Q: What does r2SCANh give for SrCu2O2 in I41/amd?
A: The enthalpy of formation is -1.55 eV per atom.